First-principles data

CsUS3 (P63/mmc) by r2SCAN+rVV10 -> ⟨q_Bader⟩(Cs) 0.84 e, ⟨q_Bader⟩(U) 2.13 e, ⟨q_Bader⟩(S) -0.99 e
La₂Rh₃AgAs₄ (P-4m2) by r2SCAN -> ⟨q_Bader⟩(La) 1.61 e, ⟨q_Bader⟩(Rh) -0.51 e, ⟨q_Bader⟩(Ag) -0.06 e, ⟨q_Bader⟩(As) -0.41 e
Ag₃NbF₈ (C222) by r2SCAN+rVV10 -> ⟨q_Bader⟩(Ag) 0.78 e, ⟨q_Bader⟩(Nb) 3.14 e, ⟨q_Bader⟩(F) -0.69 e
MnPtZn₂ (Pmmn) by r2SCAN -> ⟨q_Bader⟩(Mn) 0.80 e, ⟨q_Bader⟩(Pt) -1.31 e, ⟨q_Bader⟩(Zn) 0.25 e
Ba₂MgPd₄Sb₃ (P-4m2) by r2SCAN -> ⟨q_Bader⟩(Ba) 1.27 e, ⟨q_Bader⟩(Mg) 1.48 e, ⟨q_Bader⟩(Pd) -0.84 e, ⟨q_Bader⟩(Sb) -0.21 e
RbTlOsCl₆ (C2) by r2SCAN+rVV10 -> ⟨q_Bader⟩(Rb) 0.88 e, ⟨q_Bader⟩(Tl) 0.76 e, ⟨q_Bader⟩(Os) 1.53 e, ⟨q_Bader⟩(Cl) -0.53 e
Sr2GaAl2 (C2/m) by r2SCAN -> ⟨q_Bader⟩(Sr) 1.32 e, ⟨q_Bader⟩(Ga) -1.99 e, ⟨q_Bader⟩(Al) -0.32 e
MgAuZn (I4mm) by r2SCAN -> ⟨q_Bader⟩(Mg) 1.61 e, ⟨q_Bader⟩(Au) -1.48 e, ⟨q_Bader⟩(Zn) -0.12 e
InGa₄Bi (F-43m) by r2SCAN -> ⟨q_Bader⟩(In) 0.21 e, ⟨q_Bader⟩(Ga) -0.06 e, ⟨q_Bader⟩(Bi) 0.04 e
Zr₉Mo₄Pd (P6₃/mmc) by r2SCAN -> ⟨q_Bader⟩(Zr) 0.84 e, ⟨q_Bader⟩(Mo) -1.33 e, ⟨q_Bader⟩(Pd) -2.28 e
Zr₃FeB₇ (Cmcm) by r2SCAN -> ⟨q_Bader⟩(Zr) 1.65 e, ⟨q_Bader⟩(Fe) 0.41 e, ⟨q_Bader⟩(B) -0.76 e
Ba3LaLuS6 (R-3c) by r2SCAN+rVV10 -> ⟨q_Bader⟩(Ba) 1.49 e, ⟨q_Bader⟩(La) 1.87 e, ⟨q_Bader⟩(Lu) 1.93 e, ⟨q_Bader⟩(S) -1.38 e
MnAu₃Te₄ (P-43m) by r2SCAN+rVV10 -> ⟨q_Bader⟩(Mn) 1.03 e, ⟨q_Bader⟩(Au) -0.41 e, ⟨q_Bader⟩(Te) 0.05 e
Y₃IrAl₃SnSi (P-6) by r2SCAN -> ⟨q_Bader⟩(Y) 1.59 e, ⟨q_Bader⟩(Ir) -4.19 e, ⟨q_Bader⟩(Al) 1.29 e, ⟨q_Bader⟩(Sn) -2.13 e, ⟨q_Bader⟩(Si) -2.33 e
Pd3Ag2Au4 (C2/m) by r2SCAN -> ⟨q_Bader⟩(Pd) 0.01 e, ⟨q_Bader⟩(Ag) 0.25 e, ⟨q_Bader⟩(Au) -0.14 e
bilayer iridate Sr₃Ir₂O₇ (I4/mmm) by r2SCAN -> ⟨q_Bader⟩(Sr) 1.62 e, ⟨q_Bader⟩(Ir) 1.80 e, ⟨q_Bader⟩(O) -1.21 e
CaAu₂Ga₃ (C2/m) by r2SCAN -> ⟨q_Bader⟩(Ca) 1.41 e, ⟨q_Bader⟩(Au) -1.14 e, ⟨q_Bader⟩(Ga) 0.29 e
CsLiCeS₃ (P2₁/m) by r2SCAN+rVV10 -> ⟨q_Bader⟩(Cs) 0.82 e, ⟨q_Bader⟩(Li) 0.87 e, ⟨q_Bader⟩(Ce) 1.96 e, ⟨q_Bader⟩(S) -1.22 e
BaCu₂Ga₃ (P6/mmm) by r2SCAN -> ⟨q_Bader⟩(Ba) 1.14 e, ⟨q_Bader⟩(Cu) -0.26 e, ⟨q_Bader⟩(Ga) -0.21 e
FeSb₂O₃Br₂ (P-1) by r2SCAN+U+rVV10 -> ⟨q_Bader⟩(Fe) 1.43 e, ⟨q_Bader⟩(Sb) 1.87 e, ⟨q_Bader⟩(O) -1.31 e, ⟨q_Bader⟩(Br) -0.63 e
CoNb₃Se₈ (Pmm2) by r2SCAN+rVV10 -> ⟨q_Bader⟩(Co) 0.53 e, ⟨q_Bader⟩(Nb) 1.51 e, ⟨q_Bader⟩(Se) -0.63 e
Mn₄(PO₄)₃ (Cc) by r2SCAN+U -> ⟨q_Bader⟩(Mn) 1.69 e, ⟨q_Bader⟩(P) 3.87 e, ⟨q_Bader⟩(O) -1.53 e
Sr4Pt3Ag (Pmm2) by r2SCAN -> ⟨q_Bader⟩(Sr) 1.34 e, ⟨q_Bader⟩(Pt) -1.49 e, ⟨q_Bader⟩(Ag) -0.92 e
Ti3Fe2Co (P-3m1) by r2SCAN -> ⟨q_Bader⟩(Ti) 1.28 e, ⟨q_Bader⟩(Fe) -1.28 e, ⟨q_Bader⟩(Co) -1.27 e
C₁₁H₉Cl₂N₃O (P-1) by r2SCAN+rVV10 -> ⟨q_Bader⟩(C) 0.33 e, ⟨q_Bader⟩(H) 0.09 e, ⟨q_Bader⟩(O) -1.19 e, ⟨q_Bader⟩(N) -0.96 e, ⟨q_Bader⟩(Cl) -0.21 e
TiV₂Ir (P4₂/mmc) by r2SCAN -> ⟨q_Bader⟩(Ti) 1.14 e, ⟨q_Bader⟩(V) 0.71 e, ⟨q_Bader⟩(Ir) -2.57 e
Y₂IrGa (P4/mmm) by r2SCAN -> ⟨q_Bader⟩(Y) 1.61 e, ⟨q_Bader⟩(Ir) -2.07 e, ⟨q_Bader⟩(Ga) -1.16 e
MnNiCu₂ (P4/mmm) by r2SCAN -> ⟨q_Bader⟩(Mn) 0.69 e, ⟨q_Bader⟩(Ni) -0.29 e, ⟨q_Bader⟩(Cu) -0.20 e
Sc₂ZnGa₅ (Pbam) by r2SCAN -> ⟨q_Bader⟩(Sc) 1.40 e, ⟨q_Bader⟩(Zn) -0.27 e, ⟨q_Bader⟩(Ga) -0.51 e
Y4InAl3 (P4/mmm) by r2SCAN -> ⟨q_Bader⟩(Y) 1.35 e, ⟨q_Bader⟩(In) -1.31 e, ⟨q_Bader⟩(Al) -1.37 e
CuCo(SO4)2 (P21/c) by r2SCAN+U -> ⟨q_Bader⟩(Cu) 1.34 e, ⟨q_Bader⟩(Co) 1.53 e, ⟨q_Bader⟩(S) 4.10 e, ⟨q_Bader⟩(O) -1.38 e
RbClO₄ (rubidium perchlorate) (Pnma) by r2SCAN -> ⟨q_Bader⟩(Rb) 0.92 e, ⟨q_Bader⟩(Cl) 3.33 e, ⟨q_Bader⟩(O) -1.06 e